First-principles data

stibnite diantimony trisulfide, Sc dopant on a Sb site (Sc_{Sb}), on the 4c site with 5 S neighbours at a mean 2.70 Å by DD-RSH-CAM (remark: a further charge may be stable) => highest stable charge state 2 e, lower end of the stable charge-state range -2 e